Calculated properties

Task: estimate the RPBE//r²SCAN+rVV10 result for the etch step (*N)3Si(OH) + H2O(g) + H2O(g) → (*N)2Si(OH)2 + *NH + H2O(g) (H2O breaking the Si-N back bond, with a second H2O as the proton's relay) on amorphous Si3N4 functionalized with NH2 (4.3/nm²) and NH (4.3/nm²) (Si center, neighbors before reaction O (1.65 Å), N (1.73 Å), N (1.78 Å) and N (1.79 Å), scission of the 1.78 Å bond, 1.16 nm² cell) (remark: r2SCAN+rVV10 missed its lab check on barriers; a higher saddle may lie on the way; its edge-sharing tetrahedra may be unusually reactive; one patch of a glass that a learned potential made; one site of one small amorphous model; the surface is metastable, as it has a lower form).
Answer: activation barrier (from the adsorbed state) 1.93 eV, transition-state energy (relative to the separated reactants) 1.22 eV and reverse barrier (from the adsorbed products) 0.77 eV

Q: What does RPBE//r²SCAN+rVV10 give for the ligand transfer F* + SOCl2 → Cl* + SOFCl, which hands Cl to a top Si atom (originally bonded to 3 O and 1 F) on non-crystalline SiO2 with 4.1 F atoms per square nanometre (lateral cell area of 1.45 nm²) (remark: r2SCAN+rVV10 missed its lab check on barriers; one patch of a glass that a learned potential made; the surface is metastable, as it has a lower form)?
A: The activation barrier (from the adsorbed state) is 2.17 eV, the transition-state energy (relative to the separated reactants) is 2.49 eV, the reverse barrier (from the adsorbed products) is 1.16 eV and the overall barrier (largest rise from any state to a later one, desorption included) is 2.49 eV.

Task: estimate the HSE06-D3(BJ)//r²SCAN+rVV10 result for the reaction I* + H* → HI(g) (recombinative desorption) at two neighbouring top atoms (Ge-I and Ge-H) on otherwise hydrogen-terminated Ge(111) surface (1.25 nm² slab cell) (remark: r2SCAN+rVV10 missed its lab check on barriers; no saddle was found).
Answer: activation barrier 2.86 eV

Task: estimate the RPBE//r²SCAN+rVV10 result for the reaction SiF4(g) → SiF3* + F* (dissociative adsorption; SiF3 goes to the Si atom and F to the C atom) at an atom of a step's edge and the lower terrace's nearest (bare Si and bare C) on otherwise H-covered 4H-SiC(000-1) with bilayer steps (2.62 nm² cell) (remark: r2SCAN+rVV10 missed its lab check on barriers; a barrierless path may exist; a lower path may exist).
Answer: activation barrier (from the adsorbed state) 1.16 eV, transition-state energy (relative to the separated reactants) 1.27 eV, reverse barrier 1.23 eV and overall barrier (largest rise from any state to a later one) 1.27 eV

Task: estimate the RPBE//r²SCAN+rVV10 result for the reaction O-ZnEt* + H2O → O-Zn(OH)* + C2H6 (co-reactant's ligand exchange; following O-H* + ZnEt2 → O-ZnEt* + C2H6; the grafted Zn is bonded to one O and two OH of the surface) on hydroxylated α-Al2O3(0001) surface with 15.3 nm⁻² of bridging OH (periodic cell with a 1.37 nm² cross section) (remark: r2SCAN+rVV10 missed its lab check on barriers; the reference surface relaxed to a lower form).
Answer: activation barrier (from the adsorbed state) 1.40 eV, transition-state energy (relative to the separated reactants) 1.14 eV and reverse barrier (from the adsorbed products) 1.69 eV

Task: estimate the r²SCAN+rVV10 result for the reaction S (adatom) + Si (top layer) → S (top layer) + Si (adatom) (an adatom's exchange into the top layer) on bare Si0.5Ge0.5(001)-2×1 surface, epitaxially strained to silicon (−2.0%) (2.36 nm² slab cell) (remark: not checked against measurements; its electronic state is in doubt; one random arrangement of the alloy).
Answer: activation barrier 1.69 eV and reverse barrier 1.19 eV

Task: estimate the RPBE//r²SCAN+rVV10 result for the reaction H2S(g) → SH* + H* (dissociative adsorption; SH goes to the In atom and H to the P atom) at two bonded surface atoms (bare In and bare P) on (2×2) reconstruction of clean InP(111)A (1.80 nm² slab cell) (remark: r2SCAN+rVV10 missed its lab check on barriers).
Answer: activation barrier (from the adsorbed state) 0.48 eV, transition-state energy (relative to the separated reactants) 0.43 eV and reverse barrier 1.03 eV

Task: estimate the HSE06-D3(BJ)//r²SCAN+rVV10 result for the ligand transfer F* + SiCl4 → Cl* + SiFCl3, which hands Cl to a top Hf atom (originally bonded to 6 F; already with 2 Cl in place of as many F) on HfF4(100) (1.52 nm² cell) (remark: r2SCAN+rVV10 missed its lab check on barriers).
Answer: activation barrier (from the adsorbed state) 1.40 eV, transition-state energy (relative to the separated reactants) 0.96 eV and overall barrier (largest rise from any state to a later one, desorption included) 1.40 eV

Q: What does r²SCAN+rVV10 give for the reaction Si-H* + VO(OiPr)3 → Si-VO(OiPr)2* + iPrOH (ligand exchange on a hydrogen-ended surface) on Si(100)-(2×1) with H-Si-Si-H surface dimers (1.18 nm² slab cell) (remark: not checked against measurements; crowded by its periodic images)?
A: The activation barrier (from the adsorbed state) is 1.53 eV, the transition-state energy (relative to the separated reactants) is 0.87 eV, the reverse barrier (from the adsorbed products) is 0.54 eV and the overall barrier (largest rise from any state to a later one, desorption included) is 1.53 eV.

Q: What does RPBE//r²SCAN+rVV10 give for the etch step *GaCl + *N + HF(g) + H2O(g) → *GaCl-F + *N-H + H2O(g), where F is shared with Ga and Ga (HF splitting its H-F bond over GaCl and N, with H2O as the proton's relay) on GaN(0001) with three Cl for every four top Ga atoms (initial first coordination shell of one N: four Ga neighbors at 1.93, 1.94, 1.95, 1.98 Å, in-plane cell area 1.05 nm²) (remark: not checked against measurements; a higher saddle may lie on the way; other bonds change too; the polar slab has an unscreened field; the saddle covers only a later part of the step)?
A: The activation barrier (from the adsorbed state) is 2.06 eV, the transition-state energy (relative to the separated reactants) is 2.25 eV and the overall barrier (largest rise from any state to a later one, desorption included) is 2.25 eV.

Task: estimate the r²SCAN+rVV10 result for the reaction WCl5 → WCl4* + Cl* (dissociative adsorption) on bare Au(111) (1.16 nm² cell) (remark: this method missed its lab check on barriers).
Answer: activation barrier (from the adsorbed state) 0.48 eV, transition-state energy (relative to the separated reactants) -0.75 eV, reverse barrier 0.24 eV and overall barrier (largest rise from any state to a later one) 0.48 eV

Q: What does r²SCAN+rVV10 give for the reaction Hf-O + HBr → Hf-Br + H-O of one molecule with one Hf-O bond in amorphous Hf2Si2O5N2 (at the bond with the lowest transition state found) (remark: barely checked against measurements; a learned potential made the glass; probably about 0.2 eV too low, to judge by coupled cluster on molecules; the search is unsure in glasses with a metal; the molecule may have easier ways to react; the attacked bond doesn't fully break)?
A: The activation barrier (from the molecule's lowest state beside the bond) is 0.14 eV.

Task: estimate the rev-vdW-DF2//r²SCAN+rVV10 result for the reaction AsH3(g) + CH3* → AsH2* + CH4(g) (exchange with a surface group; the molecule's H atom bonds to the surface group's C atom, and the rest of the molecule stays on the surface) at a surface Ga atom on otherwise bare GaP(001)(2×4) mixed-dimer surface (neighbouring P capped by H, 2.36 nm² simulation cell) (remark: not checked against measurements; the barrier may be largely the molecule's release from another site).
Answer: activation barrier (from the adsorbed state) 1.62 eV, transition-state energy (relative to the separated reactants) 1.17 eV and reverse barrier (from the adsorbed products) 1.86 eV

Q: What does RPBE//r²SCAN+rVV10 give for the etch step *TiCl + HCl(g) → *TiCl-Cl + H (on 1 O) (HCl splitting its H-Cl bond; once the site has reacted with 1 HCl) on bare TiO2 anatase (001) (lateral cell area of 1.28 nm²) (remark: not checked against measurements; a barrierless path may exist; a higher saddle may lie on the way; the saddle covers only a later part of the step; the surface is metastable, as it has a lower form)?
A: The activation barrier (from the adsorbed state) is 0.36 eV, the transition-state energy (relative to the separated reactants) is 0.51 eV and the overall barrier (largest rise from any state to a later one) is 0.51 eV.

Q: What does rev-vdW-DF2//r²SCAN+rVV10 give for the reaction Cu(acac)2 → Cu(acac)* + acac* (dissociative adsorption) on unpassivated Ir(111) surface (1.02 nm² slab cell) (remark: r2SCAN+rVV10 missed its lab check on barriers; a higher saddle may lie on the way; a lower path may exist; crowded by its periodic images; the saddle covers only a later part of the step)?
A: The activation barrier (from the adsorbed state) is 0.46 eV and the overall barrier (largest rise from any state to a later one) is 0.46 eV.

Q: What does PBE0-D3(BJ) on r²SCAN+rVV10 geometries give for the reaction Si-O + HBr → Si-Br + H-O of one molecule with one Si-O bond in a-La2Si2O7 (bond with min. ETS among those tested) (remark: barely checked against measurements; a learned potential made the glass; probably about 0.2 eV too low, to judge by coupled cluster on molecules; the search is unsure in glasses with a metal; the molecule may have easier ways to react; counts from a state in which the molecule or bond has already parted; the molecule is no longer intact at the start)?
A: The activation barrier (from the molecule's lowest state beside the bond) is 0.41 eV.

Task: estimate the r²SCAN+rVV10 result for the reaction PH3(g) → PH2* + H* (dissociative adsorption; PH2 goes to the Ga atom and H to the As atom) at two bonded surface atoms (bare Ga and bare As) on clean GaAs(110), strained by +1.5% in its plane (1.39 nm² cell) (remark: this method missed its lab check on barriers).
Answer: activation barrier (from the adsorbed state) 1.33 eV, transition-state energy (relative to the separated reactants) 0.50 eV and reverse barrier 1.10 eV

Q: What does HSE06-D3(BJ)//r²SCAN+rVV10 with a ωB97M-V cluster correction give for the etch step (*Si)GeCl3 → *SiCl + GeCl2(g) (GeCl2 leaving; once the site has reacted with 2 HCl) on Si0.5Ge0.5(100)(2×1) with two Cl per dimer (one on each atom) (starting coordination of the Ge site: 3 Cl at 2.15, 2.15, 2.15 Å + 1 Si at 2.43 Å, scissile bonds 2.15 and 2.43 Å, A_cell = 1.22 nm²) (remark: r2SCAN+rVV10 missed its lab check on barriers; includes the strain of a crowded layer; one random arrangement of the alloy)?
A: The activation barrier is 1.00 eV.

Task: estimate the r²SCAN+rVV10 result for the ligand transfer F* + Hhfac → hfac* + HF, which hands hfac to the added Ga atom (originally bonded to 6 F) on GaF3(01-12) + 1 GaF3 unit (lateral cell area of 2.01 nm²) (remark: this method missed its lab check on barriers; a bond has opened before the start, over an unknown barrier; a lower path may exist; a surface atom is also pulled from its site; the barrier may be largely the molecule's release from another site).
Answer: activation barrier (from the adsorbed state) 0.92 eV, transition-state energy (relative to the separated reactants) -0.27 eV and reverse barrier (from the adsorbed products) 0.60 eV

Task: estimate the PBE0-D3(BJ) on r²SCAN+rVV10 geometries result for the reaction Si-O + H2S → Si-SH + H-O of one molecule with one Si-O bond in Si32C16O48H32 model of organosilicate glass (SiCOH) in which one bridge in four is CH2 (bond with min. ETS among those tested) (remark: barely checked against measurements; the glass is a bond-switching model; probably about 0.2 eV too low, to judge by coupled cluster on molecules).
Answer: activation barrier (from the molecule's lowest state beside the bond) 1.61 eV

Q: What does PBE0-D3(BJ) on r²SCAN+rVV10 geometries give for the reaction W-O + H2S → W-SH + H-O of one molecule with one W-O bond in amorphous WO3 (at one 1.94 Å bond picked for a low transition state, with the attacked W bonded to 5 O, and the leaving O to 2 W at an angle of 105° to the bond) (remark: barely checked against measurements; a learned potential made the glass; other bonds change too; its cells are open ones, with large voids; probably about 0.2 eV too low, to judge by coupled cluster on molecules; the search is unsure in glasses with a metal; the attacked bond doesn't fully break)?
A: The activation barrier (from the molecule's lowest state beside the bond) is 0.69 eV.